DFT results

compound  symmetry  method  result
monoclinic O₄ScU  No. 14  DFT-HSE06  sizes of the largest moments within atomic spheres (U) 0.87 μB
VPd9Zn2  P4/mmm  DFT-r2SCAN  electrons per atom (filled shells, V 3d) 3.7; band centre from the Fermi level (filled shells, V 3d) -2.16 eV; electrons per atom (filled shells, Pd 4d) 9.4; band centre from the Fermi level (filled shells, Pd 4d) -2.78 eV; electrons per atom (filled shells, Zn 3d) 10; band centre from the Fermi level (filled shells, Zn 3d) -6.93 eV
tetragonal Au₂LaSc  No. 123  DFT-r2SCAN  field gradient Vzz (La) -16.7 ×10²¹ V/m²; field gradient's asymmetry (La) 0.00; quadrupole coupling size (La) 83.0 MHz; highest NQR line (La) 17.8 MHz; field gradient Vzz (Sc) 2.00 ×10²¹ V/m²; field gradient's asymmetry (Sc) 0.00
YPdSi2  Cmcm  DFT-r2SCAN  mean Bader charge (Y) 1.73 e; mean Bader charge (Pd) -1.42 e; mean Bader charge (Si) -0.16 e
tetragonal NbPd₃Zr₄  No. 123  DFT-r2SCAN  plasma frequency 3.88 eV; rms Fermi velocity 3.44 ×10⁵ m/s; resistivity times mean free path 12.1 ×10⁻¹⁶ Ω m²; lowest plasma frequency 3.24 eV; highest plasma frequency 4.17 eV; resistivity times mean free path along best axis 10.3 ×10⁻¹⁶ Ω m²
monoclinic Fe₂O₇V₂  No. 12  r²SCAN+U  mean spins with what they induce (Fe) 4 μB
Ag2GaSbS4  Pmn21  DFT-r2SCAN  bulk modulus 47 GPa
orthorhombic AsNiSc₂  No. 38  DFT-r2SCAN  shear modulus 65.6 GPa; Young's modulus 164 GPa; Poisson ratio 0.25; density 5.26 g/cm³; hydrostatic bulk modulus 110 GPa; universal anisotropy index 0.22